Simulation summary

* beta-Si3N4 in P63/m, O on N's site, charge -2, spin 1/2, on the N site with 3 Si at a mean 1.74 Å, about C1 symmetry, nucleus: Si with 1 O at 1.65 Å and 3 N at 1.75 to 1.82 Å, with the most spin: DFT-HSE06 (remark: this charge is never the stable one; the isotropic part lacks core polarization) smallest-magnitude principal value of the ²⁹Si hyperfine tensor -241 MHz, median-magnitude eigenvalue of A(²⁹Si) -243 MHz, ²⁹Si HF tensor principal value A$_{ii}$ (largest in magnitude) -319 MHz
* 4H-SiC in No. 186, H$_{\mathrm{i}}$–N$_{\mathrm{i}}$ complex, 4H polytype, charge +1, spin 1/2, about Cs symmetry, nucleus: Si with 4 C at 1.84 to 1.88 Å, 2.65 Å from the atom with the most spin, mean of 2 alike: DFT-HSE06 (remark: the isotropic part lacks core polarization) smallest-magnitude principal value of the ²⁹Si hyperfine tensor -30.6 MHz, median-magnitude eigenvalue of A(²⁹Si) -31.5 MHz, ²⁹Si HF tensor principal value A$_{ii}$ (largest in magnitude) -70.4 MHz
* diamond cubic Si, Se$_{\mathrm{Si}}$–Va$_{\mathrm{Si}}$ complex, charge -1, spin 1/2, about Cs symmetry, nucleus: Si with 3 Si at 2.36 to 2.43 Å, with the most spin, mean of 2 alike: DFT-HSE06 (remark: sensitive to the k-mesh; the isotropic part lacks core polarization) smallest-magnitude principal value of the ²⁹Si hyperfine tensor -471 MHz, median-magnitude eigenvalue of A(²⁹Si) -476 MHz, ²⁹Si HF tensor principal value A$_{ii}$ (largest in magnitude) -536 MHz
* alpha-quartz SiO$_2$, Ge$_{\mathrm{Si}}$–O$_{\mathrm{i}}$ complex, charge +2, spin 1, about C1 symmetry, nucleus: Si with 4 O at 1.55 to 1.93 Å, 2.77 Å from the atom with the most spin: DFT-HSE06 (remark: the isotropic part lacks core polarization) smallest-magnitude principal value of the ²⁹Si hyperfine tensor -5.43 MHz, median-magnitude eigenvalue of A(²⁹Si) -5.62 MHz, ²⁹Si HF tensor principal value A$_{ii}$ (largest in magnitude) -13.4 MHz